Computed values

With r2SCAN, we obtain for tetragonal SrCo2GeP (space group No. 107) a phonon-limited basal-plane resistivity at 300 K of 22.30 μΩ-cm, a phonon-limited resistivity along the c axis at 300 K of 48.98 μΩ-cm, a total EPC strength λ of 0.277 and a 300 K electron mean free path of 7.130 nm. Calculations on monoclinic BeCdSn2SbAs3 (space group No. 8) with r2SCAN yield a distance from antimony to the closest atom in its first coordination shell of 2.450 Å and a first-shell Sb bond distance (max.) of 2.450 Å. Calculations on trigonal Fe5Ge (space group No. 164) with HSE06 yield a calculated bandgap of 0.0 eV. With r2SCAN, we obtain for Cs2VOF5 (space group I4mm) an atomic volume of 20 A^3/atom.